| crystal | system | theory | remark | log10 of the pseudo-first-order rate constant in s⁻¹ per free site, from the gas at 1 Torr and 25 °C | log10 of the pseudo-first-order rate constant in s⁻¹ per free site, from the gas at 1 Torr and 250 °C | log10 of the pseudo-first-order rate constant in s⁻¹ per free site, from the gas at 1 Torr and 600 °C | log10 k (k in s⁻¹) at 25 °C, starting from the adsorbed state |
|---|---|---|---|---|---|---|---|
| Si(111), with one H on each top Si atom | etch step (*Si)SiH3 + HF(g) → *SiH + SiH3F(g) (HF breaking the last Si-Si back bond), 1.15 nm² cell | transition-state theory on rev-vdW-DF2//r2SCAN+rVV10 | r2SCAN+rVV10 missed its lab check on barriers | -17.8 | -9.0 | -4.3 | -10.8 |